Simulation summary

The recoil ejection of F from the surface of initially bare amorphous HfO2, then modified (O replaced by 2 F: 0.8 per nm²) (kick along the outward normal to the F atom, which has 2 F-Hf bonds to the surface and lies 0.57 Å below the highest atom, 1.19 nm² cell at 0 K, one trajectory after a recoil of 9.467 eV) was studied in r2SCAN molecular dynamics (remark: the fragment may still share charge with the slab where its flight was stopped; a learned potential made the glass), where its potential energy change at 5.58 fs equals 0.86 eV, its potential energy change at 11.57 fs equals 2.29 eV, its potential energy change at 17.05 fs equals 3.38 eV, its potential energy change at 24.31 fs equals 4.47 eV, its potential energy change at 32.37 fs equals 5.31 eV and its potential energy change at 41.22 fs equals 5.88 eV.
Within r2SCAN molecular dynamics, the recoil ejection of H from the surface of Si(100)-(2×1), with one NH2 and one H on each dimer, and every NH2 on the same side of the row (kick along the outward normal to the H atom, which has 1 H-Si bond to the surface and lies 0.89 Å below the highest atom, 1.18 nm² cell at 0 K, one trajectory after a recoil of 3.684 eV) is found to have a potential energy change at 2.14 fs of 1.05 eV, a potential energy change at 4.89 fs of 2.37 eV, a potential energy change at 8.94 fs of 3.04 eV and a potential energy change at 14.64 fs of 3.32 eV.
The recoil ejection of N from the surface of bare cubic TaN(100) (kick 50° from the outward normal at a random open azimuth to the N atom, which has 5 N-Ta bonds to the surface and is outermost, 0.77 nm² cell at 0 K, one trajectory after a recoil of 11.22 eV) was studied in r2SCAN molecular dynamics, where its potential energy change at 6.67 fs equals 1.42 eV, its potential energy change at 13.05 fs equals 2.52 eV, its potential energy change at 19.12 fs equals 3.96 eV, its potential energy change at 28.3 fs equals 6.24 eV, its potential energy change at 39.39 fs equals 7.34 eV and its potential energy change at 55.92 fs equals 7.41 eV.
Within r2SCAN molecular dynamics, one impact of a neutral 5 eV Cl atom on a-SiO<sub>2</sub> surface model carrying 1.4 free OH per square nanometre (incident along the normal, on a line that passes 0.34 Å from O 0.6 Å below the top and 1.46 Å from Si 1.2 Å below the top, slab at 0 K, depths below the host's highest atom, negative above it) (remark: the total energy wasn't well conserved; one trajectory, not a mean; a learned potential made the glass) is found to have a potential energy change at 1.3 fs of -0.07 eV, a potential energy change at 13.3 fs of -0.16 eV, a potential energy change at 25.3 fs of 0.23 eV, a potential energy change at 35.8 fs of 1.67 eV, a potential energy change at 41.8 fs of 1.56 eV and a potential energy change at 71.8 fs of 2.36 eV.
Within r2SCAN molecular dynamics, one impact of a neutral 25 eV Ne atom on reconstructed β-Si<sub>3</sub>N<sub>4</sub>(0001) without any termination (incident along the normal, aimed at a point 0.1 Å from the highest Si atom, on a line that passes 0.10 Å from Si 0.6 Å below the top and 1.66 Å from N at the top, slab at 0 K, depths below the host's highest atom, negative above it) (remark: one trajectory, not a mean) is found to have a potential energy change at 0.8 fs of -0.02 eV, a potential energy change at 5 fs of 0.10 eV, a potential energy change at 9.3 fs of 1.06 eV, a potential energy change at 13.5 fs of 6.56 eV, a potential energy change at 17.2 fs of 16.62 eV and a potential energy change at 25.2 fs of 9.26 eV.
Within r2SCAN molecular dynamics, the recoil ejection of MoO4 from the surface of monolayer of MoS2, then modified (S replaced by 2 O: 11.5 per nm²) (kick along the outward normal to the group MoO4 as a whole with ligands that it shared with its neighbours, which has 2 Mo-O and 3 O-Mo bonds to the surface and whose Mo lies 1.85 Å below the highest atom, 1.40 nm² cell at 0 K, one trajectory after a recoil of 24.06 eV) is found to have a potential energy change at 9.73 fs of 2.01 eV, a potential energy change at 20.14 fs of 4.49 eV, a potential energy change at 30.7 fs of 5.18 eV, a potential energy change at 42.78 fs of 5.89 eV, a potential energy change at 57.12 fs of 7.28 eV and a potential energy change at 69.76 fs of 8.26 eV.
Within r2SCAN molecular dynamics, the recoil ejection of SiHO from the surface of Si<sub>0.5</sub>Ge<sub>0.5</sub>(100)-(2×1) with one H on each dimer atom, then O added at 1.6 per nm² (kick along the outward normal to the group SiHO as a whole with ligands that it shared with its neighbours, which has 2 Si-Ge and 1 O-Si bonds to the surface and whose Si lies 1.36 Å below the highest atom, 1.22 nm² cell at 0 K, one trajectory after a recoil of 10.34 eV) is found to have a potential energy change at 8.19 fs of 1.73 eV, a potential energy change at 17.11 fs of 4.06 eV, a potential energy change at 29.11 fs of 5.93 eV, a potential energy change at 42.61 fs of 6.52 eV, a potential energy change at 57.61 fs of 6.79 eV and a potential energy change at 74.11 fs of 7.01 eV.
The recoil ejection of F from the surface of initially bare α-Al2O3(0001), then modified (added HF: 0.7 per nm²) (kick along the outward normal to the F atom, which has 1 F-Al bond to the surface and is outermost, 1.37 nm² cell at 0 K, one trajectory after a recoil of 8.389 eV) was studied in r2SCAN molecular dynamics (remark: the fragment may still share charge with the slab where its flight was stopped), where its potential energy change at 6.05 fs equals 1.61 eV, its potential energy change at 13.03 fs equals 3.37 eV, its potential energy change at 19.8 fs equals 4.48 eV, its potential energy change at 28.77 fs equals 5.47 eV and its potential energy change at 39.27 fs equals 6.00 eV.
Within r2SCAN molecular dynamics, one impact of a neutral 50 eV Ar atom on Mo(110)(2×1)-O at half-monolayer coverage, threefold-hollow sites (incident along the normal, on a line that passes 0.72 Å from O 1.1 Å above the top and 0.97 Å from Mo 0.1 Å below the top, slab at 0 K, depths below the host's highest atom, negative above it) (remark: one trajectory, not a mean) is found to have a potential energy change at 387.8 fs of 9.98 eV.
Within r2SCAN molecular dynamics, one impact of a neutral 50 eV Ar atom on adsorbate-free W(110) (incident at 75° from the normal, on a line that passes 1.83 Å from W at the top and 1.43 Å from W at the top, slab at 0 K, depths below the host's highest atom, negative above it) (remark: one trajectory, not a mean) is found to have a potential energy change at 0.8 fs of -0.03 eV, a potential energy change at 5 fs of -0.03 eV, a potential energy change at 9.2 fs of -0.02 eV, a potential energy change at 13.4 fs of -0.02 eV, a potential energy change at 17.6 fs of -0.01 eV and a potential energy change at 21.8 fs of 0.00 eV.